Simulation summary

We ran DFT-r2SCAN on K<sub>2</sub>PdCl<sub>2</sub>F<sub>4</sub> (I4/mmm, #139) and found that its convex hull distance ΔE<sub>hull</sub> is 34 meV/atom, its cohesive energy per atom is 3.31 eV atom⁻¹ and its calculated density is 3.25 g/cc.

We ran DFT-r2SCAN on Nb5Mo4Mn (P4/mmm) and found that its shortest Nb–Mn bond length is 2.76 Å and its shortest Nb–Mo bond length is 2.76 Å.

We ran DFT-r2SCAN on YAu<sub>2</sub>Si<sub>2</sub> (P4/nmm, #129) and found that its mean Y Bader volume is 15.8 Å3, its mean Au Bader volume is 23.5 Å3 and its mean Si Bader volume is 15.0 Å3.

When KSrSmBr6 (P-31c) is calculated with r2SCAN+rVV10, the conduction-band effective mass parallel to the ab plane is 2.9 m_0 and the electron effective mass m<sub>e</sub>* along the c direction is 14 m_0.

We ran DFT-r2SCAN on Y<sub>8</sub>NiSe<sub>4</sub>S<sub>3</sub> (R-3m, #166) and found that its mean Y Bader volume is 15.9 Å3, its mean Ni Bader volume is 29.4 Å3, its mean Se Bader volume is 31.7 Å3 and its mean S Bader volume is 27.7 Å3.

We ran r2SCAN+U on CdInVF<sub>6</sub> (C2, #5) and found that its electron effective mass for density of states calculations is 7.4 m_0, its effective conduction band density of states (300 K) is 5.1e+20 cm⁻³, its ΔE to next CB (same spin) is 1.20 eV, its energy offset to the CBM of the other spin channel is 1.18 eV, its m<sub>h</sub>* is 5.0 m_0 and its hole DOS mass m<sub>dh</sub> is 4.9 m_0.

When RbOH (Cmc2<sub>1</sub>, #36) is calculated with DFT-r2SCAN, the slope of E<sub>g</sub> versus pressure is 168 meV/GPa, the calculated band gap volume deformation potential is -4.36 eV, the calculated volume deformation potential of the minimum direct band gap is -4.36 eV and the bulk modulus B is 25.9 GPa.

When AlSiAsS (P3m1, #156) is calculated with r2SCAN+rVV10 shifted to the HSE06 gap, the n<sub>o</sub>(589 nm) is 3.07 and the index of refraction for c-polarized light (589 nm) is 2.75.

When K2NaCdF6 (P21/c) is calculated with DFT-r2SCAN, the magnetization M is 0.10 Bohr magnetons per atom.

We ran DFT-r2SCAN on Ac2OS2 (P21/c) and found that its S 3p electron count per atom (filled states) is 4.6 and its S 3p-band center vs. VBM (occupied states) is -1.28 eV.

We ran r2SCAN+rVV10 on C4H6CaN6O8P2 (P21/c) and found that its B/G is 1.46, its longitudinal speed of sound is 4.47 km s⁻¹, its transverse acoustic velocity is 2.67 km s⁻¹, its average sound velocity is 2.96 km s⁻¹, its θ<sub>Debye</sub> is 394 K and its minimal lattice thermal conductivity (k<sub>min</sub>) is 1.1 W/mK.

We ran DFT-r2SCAN on Cs<sub>2</sub>MgSn (Cmcm, #63) and found that its B/G is 2.24, its longitudinal speed of sound is 2.27 km s⁻¹, its transverse acoustic velocity is 1.20 km s⁻¹, its average sound velocity is 1.34 km s⁻¹, its θ<sub>Debye</sub> is 110 K and its minimal lattice thermal conductivity (k<sub>min</sub>) is 0.20 W/mK.

When Ta<sub>8</sub>CN<sub>7</sub> (Fm-3m, #225) is calculated with DFT-r2SCAN, the volume-normalised absorption cross-section of a small spherical particle in water over 400–700 nm is 11 μm²/μm³ and the volume-normalised absorption cross-section of a small spherical particle in water over 700–1350 nm is 0.89 μm²/μm³.

We ran DFT-r2SCAN on Zr4Ni3Pt (Pmm2) and found that its volume-normalised absorption cross-section of a small spherical particle in water over 400–700 nm is 14 μm²/μm³ and its volume-normalised absorption cross-section of a small spherical particle in water over 700–1350 nm is 5.0 μm²/μm³.

When K<sub>2</sub>NaEuCl<sub>6</sub> (R-3m, #166) is calculated with r2SCAN+rVV10, the convex hull distance ΔE<sub>hull</sub> is 90 meV/atom, the cohesive energy per atom is 3.58 eV atom⁻¹ and the calculated density is 2.58 g/cc.

We ran DFT-r2SCAN on orthoenstatite-type MgGeO<sub>3</sub> and found that its energy separation between the two highest valence bands is 0.00 eV.

We ran DFT-r2SCAN on NaCa<sub>2</sub>IO<sub>6</sub> (P2<sub>1</sub>/c, #14) and found that its electron effective mass for density of states calculations is 0.73 m_0, its effective conduction band density of states (300 K) is 1.6e+19 cm⁻³, its energy separation to the next conduction band is 0.49 eV, its m<sub>h</sub>* is 18 m_0, its hole DOS mass m<sub>dh</sub> is 25 m_0 and its valence band effective density of states N<sub>v</sub> at room temperature is 3.1e+21 cm⁻³.

We ran r2SCAN+rVV10 on LiPbLaSe<sub>3</sub> (P2<sub>1</sub>/m, #11) and found that its avg. Bader charge (Li) is 0.87 e, its avg. Bader charge (Pb) is 0.97 e, its avg. Bader charge (La) is 1.84 e and its avg. Bader charge (Se) is -1.23 e.

We ran DFT-r2SCAN on ZrTiAl<sub>2</sub> (P4/mmm, #123) and found that its Zr 4d electron count per atom (filled states) is 3.2, its centre of gravity of the occupied Zr 4d states with respect to the Fermi energy is -1.82 eV, its Ti 3d electron count per atom (filled states) is 3.0, its centre of gravity of the occupied Ti 3d states with respect to the Fermi energy is -1.36 eV, its Al 3p electron count per atom (filled states) is 2.3 and its centre of gravity of the occupied Al 3p states with respect to the Fermi energy is -2.81 eV.

We ran r2SCAN+rVV10 on Ca<sub>2</sub>SnAs<sub>2</sub> (P4/mbm, #127) and found that its zz component of the As electric-field-gradient tensor in its principal axis system is 21.9 ×10²¹ V/m², its EFG asymmetry parameter η at the As site is 0.20, its magnitude of the As quadrupole coupling constant is 165 MHz and its highest nuclear quadrupole resonance frequency of arsenic is 82.9 MHz.

We ran DFT-r2SCAN on Sc<sub>3</sub>WRu<sub>4</sub> (R-3m, #166) and found that its bare intraband plasma frequency ħω_p is 4.66 eV, its lowest plasmon frequency is 11.41 eV, its solar absorptance α<sub>s</sub> (opaque) is 44 %, its visible transmittance T<sub>vis</sub> at a film thickness of 10 nm is 16 %, its hyperbolic bandwidth is 0.00 eV and its average interband ε₂ between 800 and 2500 nm is 21.

When Cs2KInBr6 (P21/c) is calculated with r2SCAN+rVV10, the bulk modulus B is 18 GPa.

When Ti3MoGa (Cmcm) is calculated with DFT-r2SCAN, the D(E<sub>F</sub>) is 0.91 per eV per atom.

We ran r2SCAN+rVV10 on CsNa<sub>2</sub>PS<sub>4</sub> (I-42m, #121) and found that its magnitude of the S quadrupole coupling constant is 32.5 MHz and its highest nuclear quadrupole resonance frequency of sulfur is 16.3 MHz.